Computed values

Formula & Space group & Case & Functional & Remark & (σ/τ)/(σ/τ)_bulk at equal constant τ \\
\hline
Pd2Si & P-62m & free-standing 0.19 nm thick (0001) film, 1 atomic layer, both faces Pd/Si-terminated and cut 1.75 Å above the next Pd/Si layer, 300 K, current along [11-20] & PBEsol on rescaled r2SCAN geometries & not checked against measurements & 4.29 \\